Calculated properties

A substitutionally disordered alloy of Lu0.875Bi0.125VO4 in I41/amd, tetragonal was studied in r2SCAN, where its enthalpy of mixing equals 3.3 meV per atom, its ΔH_mix/[x(1 − x)] equals 0.179 eV per shared site, its ρ equals 6.29 g cm⁻³ and its excess volume relative to Vegard's law equals 0.0 %.